DFT results

| crystal | symmetry | system | functional | remark | result |
|---|---|---|---|---|---|
| ordered In$_{0.4}$Ga$_{0.2}$Al$_{0.4}$As | Imm2, #44 | (010)-oriented surface, 4.1 Å thick | r²SCAN+D4 | - | computed band gap 1.79 eV |
| AlNbCN | P3m1, #156 | - | r²SCAN+SOC | doubtful: it includes the strain energy of another functional's geometry | formation energy -0.60 eV per atom |